Calculated properties

6H-SiC, P63mc starting geometry (form 2) / PET-OMat-S (machine-learned potential) / ΔE relative to P3m1 0.07 meV/atom